{"compound": "Ba2Ag3Ga", "space_group": "Imm2", "method": "r2SCAN+rVV10", "ΔE_f [eV per atom]": -0.29}
{"compound": "FeB-type HfSi", "method": "r²SCAN", "ΔE_f [eV per atom]": -0.86, "expt.": "formation enthalpy -34 kcal/mol, or -0.737 eV/atom (298 K, listed as formation energy)"}
{"compound": "ThScSn", "space_group": "I4/mmm", "method": "r²SCAN", "ΔE_f [eV per atom]": -0.60}
{"compound": "ZrCu4In", "space_group": "F-43m", "method": "r2SCAN+rVV10", "ΔE_f [eV per atom]": -0.17}